First-principles data

PBE0-D3(BJ)/SMD//B3LYP-D4 with 12 explicit outer waters run on dissociation of aqueous [NiCl2(H2O)4] into H⁺ and [NiCl2(OH)(H2O)3]⁻ (remark: the same calculation in ωB97M-V/SMD missed its lab check; the method's mean absolute error on like measurements is 2.2 log units) finished: −log K_a at 25 °C = 9.4
ωB97M-V/SMD//B3LYP-D4 with 12 explicit outer waters run on dissociation of aqueous [ZrCl(OH)3(H2O)2] into H⁺ and [ZrCl(OH)4(H2O)]⁻ (remark: this method missed its lab check; the method's mean absolute error on like measurements is 1.6 log units; a species may have a lower form) finished: −log K_a at 25 °C = 6.1, ΔG°_rxn(25 °C) = 34.8 kJ mol⁻¹
PBE0-D3(BJ)/SMD//B3LYP-D4 with 12 explicit outer waters run on formation of [SeO4]²⁻(aq) and H⁺(aq) from [SeO3(OH)]⁻(aq) (remark: the same calculation in ωB97M-V/SMD missed its lab check; the method's mean absolute error on like measurements is 2.2 log units) finished: −log K_a at 25 °C = 2.4
ωB97M-V/SMD//B3LYP-D4 with 12 explicit outer waters run on acid dissociation [Ge(H2O)4]²⁺ ⇌ [Ge(OH)(H2O)2]⁺ + H2O + H⁺ in water (remark: this method missed its lab check; the method's mean absolute error on like measurements is 1.6 log units) finished: −log K_a at 25 °C = -2.7, ΔG°_rxn(25 °C) = -15.5 kJ mol⁻¹
PBE0-D3(BJ)/SMD//B3LYP-D4 with 12 explicit outer waters run on the aqueous equilibrium [MoO2(C2H4NO2)(OH)(H2O)] ⇌ [MoO3(C2H4NO2)(H2O)]⁻ + H⁺, ligand, in any protonation state: glycinate (remark: the same calculation in ωB97M-V/SMD missed its lab check; the method's mean absolute error on like measurements is 2.2 log units) finished: −log K_a at 25 °C = -1.3
ωB97M-V/SMD//B3LYP-D4 with no outer waters and a literature proton hydration energy run on the aqueous equilibrium [WO2(C2H4NO2)(OH)2]⁻ ⇌ [WO3(C2H4NO2)(OH)]²⁻ + H⁺, ligand, in any protonation state: glycinate (remark: this method missed its lab check; the method's mean absolute error on like measurements is 4.1 log units) finished: −log K_a at 25 °C = 12.2, ΔG°_rxn(25 °C) = 69.6 kJ mol⁻¹
r²SCAN-D4/SMD//B3LYP-D4 with 12 explicit outer waters run on reaction [Cr(H2O)6]³⁺ ⇌ [Cr(OH)(H2O)5]²⁺ + H⁺ in aqueous solution (remark: the same calculation in ωB97M-V/SMD missed its lab check; the method's mean absolute error on like measurements is 2.6 log units) finished: −log K_a at 25 °C = 0.3
PBE0-D3(BJ)/SMD//B3LYP-D4 with 12 explicit outer waters run on dissociation of aqueous [WO(C6H6O7)(OH)2] into H⁺ and [WO2(C6H6O7)(OH)]⁻, ligand, in any protonation state: citrate (remark: the same calculation in ωB97M-V/SMD missed its lab check; the method's mean absolute error on like measurements is 2.2 log units) finished: −log K_a at 25 °C = -0.7
ωB97M-V/SMD//B3LYP-D4 with 12 explicit outer waters plus a DLPNO-CCSD(T) correction found without them run on dissociation of aqueous [Sn(HO2)(OH)3(H2O)2] into H⁺ and [Sn(HO2)(OH)4(H2O)]⁻, ligand, in any protonation state: peroxide (remark: the same calculation in ωB97M-V/SMD missed its lab check; the method's mean absolute error on like measurements is 1.9 log units) finished: −log K_a at 25 °C = 4.1
ωB97M-V/SMD//B3LYP-D4 with 12 explicit outer waters run on the aqueous equilibrium [Cd(H2PO4)(H2O)5]⁺ ⇌ [Cd(HPO4)(H2O)5] + H⁺, ligand, in any protonation state: phosphate (remark: this method missed its lab check; the method's mean absolute error on like measurements is 1.6 log units) finished: −log K_a at 25 °C = 4.1, ΔG°_rxn(25 °C) = 23.3 kJ mol⁻¹
ωB97M-V/SMD//B3LYP-D4 with 12 explicit outer waters run on aqueous equilibrium [Ni(C4H5O6)(H2O)4]⁺ + H2O ⇌ [Ni(C4H4O6)(H2O)5] + H⁺, ligand, in any protonation state: L-tartrate (remark: this method missed its lab check; the method's mean absolute error on like measurements is 1.6 log units) finished: −log K_a at 25 °C = 2.3, ΔG°_rxn(25 °C) = 13.1 kJ mol⁻¹
LC-ωPBE-D3(BJ)/SMD//B3LYP-D4 with no outer waters and a literature proton hydration energy run on formation of [Co(C6H5O7)(OH)(H2O)2]²⁻(aq) and H⁺(aq) from [Co(C6H5O7)(H2O)3]⁻(aq), ligand, in any protonation state: citrate (remark: the same calculation in ωB97M-V/SMD missed its lab check; the method's mean absolute error on like measurements is 4.1 log units) finished: −log K_a at 25 °C = 15.8
ωB97M-V/SMD//B3LYP-D4 with 12 explicit outer waters run on dissociation of aqueous [PdCl2(H2O)2] into H⁺ and [PdCl2(OH)(H2O)]⁻ (remark: this method missed its lab check; the method's mean absolute error on like measurements is 1.6 log units) finished: −log K_a at 25 °C = 4.4, ΔG°_rxn(25 °C) = 25.0 kJ mol⁻¹
ωB97M-V/SMD//B3LYP-D4 with no outer waters and a literature proton hydration energy run on [Ni(NH3)3(H2O)3]²⁺(aq) ⇌ [Ni(NH3)3(OH)(H2O)2]⁺(aq) + H⁺(aq) (remark: this method missed its lab check; the method's mean absolute error on like measurements is 4.1 log units) finished: −log K_a at 25 °C = 12.6, ΔG°_rxn(25 °C) = 71.7 kJ mol⁻¹
ωB97M-V/C-PCM//B3LYP-D4 with no outer waters and a literature proton hydration energy run on deprotonation of C5H10NO4⁺ to C5H9NO4 and H⁺ in aqueous solution, ligand, in any protonation state: L-glutamate (remark: the same calculation in ωB97M-V/SMD missed its lab check) finished: −log K_a at 25 °C = 1.0
r²SCAN-D4/SMD//B3LYP-D4 with no outer waters and a literature proton hydration energy run on the aqueous equilibrium [SeO(OH)2] ⇌ [SeO2(OH)]⁻ + H⁺ (remark: the same calculation in ωB97M-V/SMD missed its lab check; the method's mean absolute error on like measurements is 4.0 log units) finished: −log K_a at 25 °C = 4.7
r²SCAN-D4/SMD//B3LYP-D4 with 12 explicit outer waters run on the aqueous equilibrium C2H7NO ⇌ C2H6NO⁻ + H⁺, ligand, in any protonation state: ethanolamine (remark: the method's mean absolute error on like measurements is 2.0 log units) finished: −log K_a at 25 °C = 11.0
ωB97M-V/C-PCM//B3LYP-D4 with no outer waters and a literature proton hydration energy run on formation of neutral [Ru(OH)2(H2O)4] and H⁺ from the [Ru(OH)(H2O)5]⁺ cation in water (remark: the same calculation in ωB97M-V/SMD missed its lab check) finished: −log K_a at 25 °C = 12.2
ωB97M-V/SMD//B3LYP-D4 with no outer waters and a literature proton hydration energy run on ionization of neutral Cu(NO3)(H2O)3 in water yielding the Cu(NO3)(OH)⁻ anion, H⁺ and 2 H2O, ligand, in any protonation state: nitrate (remark: this method missed its lab check; the method's mean absolute error on like measurements is 4.1 log units) finished: −log K_a at 25 °C = 5.4, ΔG°_rxn(25 °C) = 31.0 kJ mol⁻¹
PBE0-D3(BJ)/SMD//B3LYP-D4 with no outer waters and a literature proton hydration energy run on dissociation of aqueous [CrF3(H2O)3] into H⁺ and [CrF3(OH)(H2O)2]⁻ (remark: the same calculation in ωB97M-V/SMD missed its lab check; the method's mean absolute error on like measurements is 4.1 log units; a structure keeps a stray imaginary mode) finished: −log K_a at 25 °C = 9.2
r²SCAN-D4/SMD//B3LYP-D4 with 12 explicit outer waters run on equilibrium C2H3O3⁻(aq) ⇌ C2H2O3²⁻(aq) + H⁺(aq), ligand, in any protonation state: glycolate (remark: the method's mean absolute error on like measurements is 2.0 log units) finished: −log K_a at 25 °C = 12.3
r²SCAN-D4/SMD//B3LYP-D4 with no outer waters and a literature proton hydration energy run on formation of neutral [RuO(OH)4] and H⁺ from the [RuO2(OH)(H2O)2]⁺ cation in water (remark: the same calculation in ωB97M-V/SMD missed its lab check; the method's mean absolute error on like measurements is 4.0 log units; a closed shell was kept, though an open one is lower) finished: −log K_a at 25 °C = -11.3
PBE0-D3(BJ)/SMD//B3LYP-D4 with no outer waters and a literature proton hydration energy run on the aqueous equilibrium [CeF4(H2O)2]⁻ ⇌ [CeF4(OH)(H2O)]²⁻ + H⁺ (remark: the same calculation in ωB97M-V/SMD missed its lab check; the method's mean absolute error on like measurements is 4.1 log units) finished: −log K_a at 25 °C = 18.5
DLPNO-CCSD(T)/CBS//B3LYP-D4 plus ωB97M-V/SMD solvation with no outer waters and a literature proton hydration energy run on the aqueous equilibrium [Sn(NH3)2(H2O)2]²⁺ ⇌ [Sn(NH3)2(OH)(H2O)]⁺ + H⁺ (remark: the same calculation in ωB97M-V/SMD missed its lab check; the method's mean absolute error on like measurements is 4.4 log units) finished: −log K_a at 25 °C = 1.6